First-principles data

1. Fe2PtPdNi2(101) (space group #123), slab thickness = 7.7 Å: HSE12s (remark: doubtful: it includes the strain energy of another functional's geometry) surface energy per unit area 1.73 J/m2
2. LaPd4Sn6(001) (space group #121), slab thickness = 15.0 Å: HSE (remark: doubtful: it includes the strain energy of another functional's geometry) surface energy per unit area 0.56 J/m2